Calculated properties

r2SCAN+rVV10 gives the reaction Hf* + CH3CN(g) → Hf(CH3CN)* at a top Hf atom (originally bonded to already come out onto the surface, 6.3 Å from its site, and has 6 F) on fluorine-terminated m-HfO2(-111) with a F surface density of 18.3 nm⁻² (with surface reconstruction, 1.31 nm² surface cell) (remark: not checked against measurements; the surface has many rebuilt forms, and lower ones may exist; the surface is metastable, as it has a lower form) a reaction energy of ligand uptake of -1.37 eV.
rev-vdW-DF2//r2SCAN+rVV10 gives the reaction Al(OCH3)2* + F* + CH3OH(g) → Al(OCH3)3* + HF(g) at a top Al atom (originally bonded to 3 O and 3 F) on fluorinated α-Al2O3(0001) with 15.3 F/nm² (surface unit cell of 1.37 nm²) (remark: not checked against measurements; a state may be metastable) a reaction energy of ligand uptake of 0.47 eV.
ωB97M-V//r2SCAN+rVV10 predicts that the reaction Hf(HCOO)3* + F* + HCOOH(g) → Hf(HCOO)4* + HF(g) at a top Hf atom (originally bonded to 6 F) on glassy HfF4 (surface unit cell of 1.39 nm²) (remark: not checked against measurements; one site of one small amorphous model) has a reaction energy of ligand uptake of -0.03 eV.
r2SCAN+rVV10 predicts that the reaction ZrBr* + F* + HBr(g) → ZrBr2* + HF(g) at a top Zr atom (originally bonded to 6 F) on β-ZrF4(100) (1.54 nm² cell) (remark: not checked against measurements; a state may be metastable) has a reaction energy of ligand uptake of 0.35 eV.
r2SCAN+rVV10 gives the reaction Hf(hfac)2* + Hhfac(g) → Hf(hfac)3* + H* (on O) at a top Hf atom (originally bonded to 6 O) on adsorbate-free m-HfO2(-111) (surface unit cell of 1.31 nm²) (remark: not checked against measurements; a state may be metastable; crowded by its periodic images; the last uptake includes an O atom's return to its site) a reaction energy of ligand uptake of -0.01 eV.
ωB97M-V//r2SCAN+rVV10 gives the reaction Mg* + Cl* + HBr(g) → MgBr* + HCl(g) at a top Mg atom (originally bonded to 5 Cl) on MgCl2(10-14) surface (surface unit cell of 1.56 nm²) (remark: not checked against measurements) a reaction energy of ligand uptake of -0.03 eV.
ωB97M-V//r2SCAN+rVV10 predicts that the reaction Al* + CO(g) → Al(CO)* at a top Al atom (originally bonded to 5 F) on α-AlF3(01-12) at its fivefold site (1.92 nm² cell) (remark: not checked against measurements) has a reaction energy of ligand uptake of -0.90 eV.
r2SCAN+rVV10 predicts that the reaction Zn* + F* + SiH4(g) → ZnH* + SiH3F(g) at a top Zn atom (originally bonded to 4 F and 1 O) on fluorinated wurtzite ZnO(10-10) with 11.9 F/nm² (surface unit cell of 1.34 nm²) (remark: not checked against measurements; a state may be metastable; the surface is metastable, as it has a lower form) has a reaction energy of ligand uptake of -0.06 eV.
rev-vdW-DF2//r2SCAN+rVV10 predicts that the reaction MgCl2* + PMe3(g) → MgCl2(PMe3)* at a top Mg atom (originally bonded to 5 O) on bare MgO(100) (1.41 nm² cell) (remark: not checked against measurements; a state may be metastable) has a reaction energy of ligand uptake of -0.74 eV.
ωB97M-V//r2SCAN+rVV10 predicts that the reaction Si* + F* + SiCl4(g) → SiCl* + SiFCl3(g) at a top Si atom (originally bonded to 3 O and 1 F) on amorphous SiO2 (4.1 F nm⁻²) (surface unit cell of 1.45 nm²) (remark: not checked against measurements; one patch of a glass that a learned potential made) has a reaction energy of ligand uptake of 0.02 eV.
RPBE//r2SCAN+rVV10 gives the reaction LaBr2* + F* + HBr(g) → LaBr3* + HF(g) at a top La atom (originally bonded to 9 F) on LaF3(0001) surface (surface unit cell of 1.33 nm²) (remark: not checked against measurements) a reaction energy of ligand uptake of 0.15 eV.
RPBE//r2SCAN+rVV10 gives the reaction Zr* + Hhfac(g) → Zr(hfac)* + H* (on O) at a top Zr atom (originally bonded to 6 O) on adsorbate-free m-ZrO2(-111) (surface unit cell of 1.33 nm²) (remark: not checked against measurements) a reaction energy of ligand uptake of -0.78 eV.
RPBE//r2SCAN+rVV10 predicts that the reaction Ga(CH3COO)* + F* + CH3COOH(g) → Ga(CH3COO)2* + HF(g) at a top Ga atom (originally bonded to 3 F and 2 O) on fluorinated β-phase Ga2O3(010) with 11.6 F per square nanometre (surface unit cell of 1.37 nm²) (remark: not checked against measurements; a state may be metastable; the surface is metastable, as it has a lower form) has a reaction energy of ligand uptake of 0.04 eV.
RPBE//r2SCAN+rVV10 predicts that the reaction Ni(THF)* + THF(g) → Ni(THF)2* at a top Ni atom (originally bonded to 5 Cl) on NiCl2(10-14) surface (surface unit cell of 1.44 nm²) (remark: not checked against measurements) has a reaction energy of ligand uptake of 0.92 eV.
RPBE//r2SCAN+rVV10 predicts that the reaction Cu* + H(Me2amd)(g) → Cu(Me2amd)* + 0.5 H2(g) (Me2amd = N,N'-dimethylacetamidinate) at the added Cu atom (originally bonded to 3 Cu) on adatom-bearing Cu(111) (surface unit cell of 1.37 nm²) (remark: not checked against measurements) has a reaction energy of ligand uptake of 0.51 eV.
rev-vdW-DF2//r2SCAN+rVV10 gives the reaction Ti(HCOO)3* + HCOOH(g) → Ti(HCOO)4* + H* (on O) at a top Ti atom (originally bonded to 5 O) on clean (101) surface of anatase TiO2 (surface unit cell of 1.55 nm²) (remark: not checked against measurements; a state may be metastable; the last uptake includes an O atom's return to its site) a reaction energy of ligand uptake of -1.06 eV.
rev-vdW-DF2//r2SCAN+rVV10 predicts that the reaction AlH2* + F* + H2(g) → AlH3* + HF(g) at a top Al atom (originally bonded to 4 F and 2 O) on glassy AlOF (with surface reconstruction, 1.39 nm² surface cell) (remark: not checked against measurements; a state may be metastable; one site of one small amorphous model) has a reaction energy of ligand uptake of 3.24 eV.
rev-vdW-DF2//r2SCAN+rVV10 predicts that the reaction Cu(hfac)* + Hhfac(g) → Cu(hfac)2* + H* (on O) at a top Cu atom (originally bonded to 3 O) on bare CuO(111) (1.39 nm² cell) (remark: not checked against measurements; a state may be metastable; crowded by its periodic images; its electronic state is in doubt; r2SCAN+rVV10 distorts this crystal's cell) has a reaction energy of ligand uptake of -0.85 eV.
r2SCAN+rVV10 predicts that the reaction In(NMe2)2* + F* + HNMe2(g) → In(NMe2)3* + HF(g) at a top In atom (originally bonded to 6 F) on InF3(01-12) surface (surface unit cell of 1.17 nm²) (remark: not checked against measurements; a state may be metastable) has a reaction energy of ligand uptake of 0.98 eV.
ωB97M-V//r2SCAN+rVV10 predicts that the reaction Sc* + F* + SiBr4(g) → ScBr* + SiFBr3(g) at a top Sc atom (originally bonded to 5 F) on ScF3(100) (5-fold-coordinated site) (surface unit cell of 1.62 nm²) (remark: not checked against measurements) has a reaction energy of ligand uptake of -0.62 eV.
r2SCAN+rVV10 gives the reaction Ga* + F* + Al(CH3)3(g) → Ga(CH3)* + AlF(CH3)2(g) at a top Ga atom (originally bonded to 5 F) on glassy GaF3 (surface unit cell of 1.39 nm²) (remark: not checked against measurements; one site of one small amorphous model) a reaction energy of ligand uptake of -1.74 eV.
r2SCAN+rVV10 gives the reaction La(hfac)* + Hhfac(g) → La(hfac)2* + H* (on O) at a top La atom (originally bonded to 6 O) on pristine hexagonal La2O3(0001) (surface unit cell of 1.20 nm²) (remark: not checked against measurements) a reaction energy of ligand uptake of -2.94 eV.
r2SCAN+rVV10 gives the reaction Ru(hfac)* + Hhfac(g) → Ru(hfac)2* + 0.5 H2(g) at the added Ru atom (originally bonded to 3 Ru) on adatom-bearing Ru(0001) (surface unit cell of 1.57 nm²) (remark: not checked against measurements; its electronic state is in doubt) a reaction energy of ligand uptake of -3.24 eV.
rev-vdW-DF2//r2SCAN+rVV10 gives the reaction YCl2* + F* + SiCl4(g) → YCl3* + SiFCl3(g) at a top Y atom (originally bonded to 3 O and 3 F) on fluorinated bixbyite Y2O3(111) with 3.1 F/nm² (surface unit cell of 1.94 nm²) (remark: not checked against measurements; a state may be metastable) a reaction energy of ligand uptake of -0.34 eV.
HSE06-D3(BJ)//r2SCAN+rVV10 predicts that the reaction Zr(C2H5)* + F* + Zn(C2H5)2(g) → Zr(C2H5)2* + ZnF(C2H5)(g) at a top Zr atom (originally bonded to 6 F) on β-ZrF4(-111) (1.80 nm² cell) (remark: not checked against measurements) has a reaction energy of ligand uptake of 1.49 eV.
ωB97M-V//r2SCAN+rVV10 gives the reaction Li* + F* + Hhfac(g) → Li(hfac)* + HF(g) at a top Li atom (originally bonded to 5 F) on LiF(100) surface (surface unit cell of 1.18 nm²) (remark: not checked against measurements) a reaction energy of ligand uptake of 0.61 eV.